Task: estimate the HSE06-D3(BJ)//r²SCAN+rVV10 result for the reaction O-H* + HfCl4 → O-HfCl3* + HCl at a full inhibitor layer of pinacolborane (bound by HBpin + H* → BC6H12O2* + H2; 3.3 per nm²), less one molecule per cell, on amorphous HfO$_2$ with 6.7 OH/nm² (1.19 nm² cell) (remark: not checked against measurements; one patch of a glass that a learned potential made).
Answer: reaction energy with the products still adsorbed, referenced to the separated reactants -1.16 eV and E(separated products) − E(separated reactants) -0.83 eV

Q: What does HSE06-D3(BJ)//r²SCAN+rVV10 give for the reaction Ru(EtCp)2 → C14H17Ru* + H* (by C-H scission, and then H2O leaves to the gas; Ru(EtCp)2 = bis(ethylcyclopentadienyl)ruthenium) at a full inhibitor layer of 3-hexyne (bound by hexyne + H* → C6H11*; 2.8 per nm²) on native oxide of Co metal (wurtzite CoO(0001) model, 5.7 bridging OH groups per nm²) (1.40 nm² cell) (remark: not checked against measurements)?
A: The reaction energy with the products still adsorbed, referenced to the separated reactants is 1.38 eV and the E(separated products) − E(separated reactants) is 2.06 eV.

Task: estimate the HSE06-D3(BJ)//r²SCAN+rVV10 result for the reaction Si-H* + SiH3Cl → Si-Cl* + SiH4 on Si$_{0.5}$Ge$_{0.5}$(100)(2×1) at 1 ML H coverage (one H on each dimer atom) (1.22 nm² cell) (remark: not checked against measurements; one random arrangement of the alloy).
Answer: reaction energy with the products still adsorbed, referenced to the separated reactants -0.36 eV, E(separated products) − E(separated reactants) -0.12 eV and energy of desorption of the volatile product 0.24 eV

Task: estimate the HSE06-D3(BJ)//r²SCAN+rVV10 result for the reaction Ru(cymene)(chd·H)* + H2 → Ru(chd·H)(H2)* + cymene (with further changes of bonds) on amorphous SiO$_2$ with 4.1 OH per nm², functionalized through O-H* + Ru(cymene)(chd) → O-Ru(cymene)(chd·H)*, chd = cyclohexadiene (1.45 nm² cell) (remark: not checked against measurements; one patch of a glass that a learned potential made; other bonds change too; the precursor's own reaction is doubtful; the slab has a lower form).
Answer: reaction energy with the products still adsorbed, referenced to the separated reactants 0.61 eV, E(separated products) − E(separated reactants) 1.69 eV and energy of desorption of the volatile product 1.08 eV

Q: What does optB88-vdW//r²SCAN+rVV10 give for the reaction Ru(cymene)(chd) → C16H21Ru* + H* (by C-H scission; Ru(cymene)(chd) = (1,3-cyclohexadiene)(p-cymene)ruthenium) on clean (110) facet of Mo (1.12 nm² cell) (remark: not checked against measurements)?
A: The reaction energy with the products still adsorbed, referenced to the separated reactants is -3.19 eV.

Task: estimate the r²SCAN+rVV10 result for the reaction Al(iBu)3 → C12H26Al* + H* (by C-H scission; Al(iBu)3 = triisobutylaluminium) at a full inhibitor layer of butanethiol (bound by BuSH → C4H9S* + ½ H2; 5.7 per nm²), less one molecule per cell, on clean (0001) facet of Ru (1.57 nm² cell) (remark: not checked against measurements).
Answer: reaction energy with the products still adsorbed, referenced to the separated reactants -0.09 eV

Q: What does RPBE//r²SCAN+rVV10 give for the reaction C2H3O2* → CH3* + CO2 at a full inhibitor layer of acetic acid (bound by AcOH + OH* → C2H3O2* + H2O; 3.8 per nm²) on disordered RuO$_2$ layer on Ru(0001), with 3.8 OH per nm² (a model of ruthenium's native oxide) (1.57 nm² cell) (remark: r2SCAN+rVV10 missed its lab check on layers' densities and losses; its electronic state is in doubt; one patch of a glass that a learned potential made)?
A: The energy change of reaction, with the products still adsorbed is 0.59 eV, the ΔE$_r$ (gaseous product desorbed) is 0.42 eV and the energy of desorption of the volatile product is -0.18 eV.

Task: estimate the rev-vdW-DF2//r²SCAN+rVV10 result for the reaction Ru(EtCp)2 → C14H17Ru* + H* (by C-H scission; Ru(EtCp)2 = bis(ethylcyclopentadienyl)ruthenium) at a full inhibitor layer of butanethiol (bound by BuSH → C4H9S* + ½ H2; 6.1 per nm²), less one molecule per cell, on bare W(110) (1.48 nm² cell) (remark: not checked against measurements; the reference layer relaxed to a lower form).
Answer: reaction energy with the products still adsorbed, referenced to the separated reactants 0.74 eV

Task: estimate the optB88-vdW//r²SCAN+rVV10 result for the reaction Cu(dmap)2 → C10H23CuN2O2* + H* (by C-H scission; Cu(dmap)2 = bis(1-dimethylamino-2-propoxo)copper) on bare Cu(111) (1.48 nm² cell) (remark: not checked against measurements).
Answer: annealed-surface reaction energy, separated reactants to adsorbed products -2.04 eV

Q: What does rev-vdW-DF2//r²SCAN+rVV10 give for the reaction Hf(OtBu)4 → Hf(OtBu)3* + OtBu* (with one of the surface's OH pulled off it and onto the Hf in the product's settled form; Hf(OtBu)4 = tetrakis(tert-butoxo)hafnium) on amorphous InGaZnO4 with 6.9 OH per nm² (2.33 nm² cell) (remark: not checked against measurements; one patch of a glass that a learned potential made; the slab has a lower form)?
A: The annealed-surface reaction energy, separated reactants to adsorbed products is -1.41 eV.

Task: estimate the optB88-vdW//r²SCAN+rVV10 result for the reaction Ru(chd)(C6H5)* + H2 → RuH(C6H5)(chd·H)* on Cu2O(100) with 5.6 bridging OH per nm² (a model of copper's native oxide), carrying the product of Ru(C6H6)(chd) → C12H13Ru* + H* (by C-H scission, and then H2O leaves to the gas, taking the surface's OH with it) (1.43 nm² cell) (remark: not checked against measurements; the precursor's own reaction is doubtful).
Answer: annealed-surface reaction energy, separated reactants to adsorbed products -0.30 eV

Task: estimate the r²SCAN+rVV10 result for the reaction RuO4 → RuO4* (between the inhibitors) at a full inhibitor layer of 1-hexyne (bound by BuCCH → C6H9* + ½ H2; 5.6 per nm²) on clean TiN(100) surface (1.78 nm² cell) (remark: not checked against measurements; other bonds change too; the inhibitors move aside, over an unknown barrier).
Answer: reaction energy with the products still adsorbed, referenced to the separated reactants -6.01 eV

Q: What does r²SCAN+rVV10 give for the reaction Ru(EtCp)(dmpd) → C14H19Ru* + H* (by C-H scission; Ru(EtCp)(dmpd) = (2,4-dimethylpentadienyl)(ethylcyclopentadienyl)ruthenium) on amorphous WO$_3$ with 4.1 × 10¹⁴ OH/cm² (model of W native oxide) (1.46 nm² cell) (remark: not checked against measurements; its electronic state is in doubt; one patch of a glass that a learned potential made)?
A: The annealed-surface reaction energy, separated reactants to adsorbed products is 0.01 eV.

Task: estimate the r²SCAN+rVV10 result for the reaction SiH2Cl2 → SiH2Cl* + Cl* (with one of the surface's OH pulled off it and onto the Si, so that the unit has no bond to the surface) on amorphous Al2O3 with 7.2 OH per nm² (1.11 nm² cell) (remark: not checked against measurements; a product has no bond to the surface, and might desorb; one patch of a glass that a learned potential made; other bonds change too; the slab has a lower form).
Answer: reaction energy with the products still adsorbed, referenced to the separated reactants -0.98 eV

Task: estimate the optB88-vdW//r²SCAN+rVV10 result for the reaction O-H* + Zr(NMe2)4 → O-Zr(NMe2)3* + HNMe2 (Zr(NMe2)4 = tetrakis(dimethylamido)zirconium) at a full inhibitor layer of butanethiol (bound by BuSH + OH* → C4H9S* + H2O; 3.0 per nm²) on hydroxylated m-ZrO$_2$($\bar{1}$11) slab carrying 4.5 bridging OH per nm² (1.33 nm² cell) (remark: not checked against measurements; other bonds change too).
Answer: reaction energy with the products still adsorbed, referenced to the separated reactants -1.12 eV and E(separated products) − E(separated reactants) -1.50 eV

Task: estimate the rev-vdW-DF2//r²SCAN+rVV10 result for the reaction [C5H4N]H* + Hf(NMe2)4 → [C5H4N]Hf(NMe2)3* + HNMe2 (Hf(NMe2)4 = tetrakis(dimethylamido)hafnium) at a full inhibitor layer of pyridine (bound by pyridine → C5H4N* + H*; 2.0 per nm²) on amorphous MoO$_3$ with an OH density of 4.1 nm⁻², as a model of native Mo oxide (1.46 nm² cell) (remark: not checked against measurements; a structure isn't fully relaxed; one patch of a glass that a learned potential made).
Answer: reaction energy with the products still adsorbed, referenced to the separated reactants -1.87 eV and E(separated products) − E(separated reactants) -1.31 eV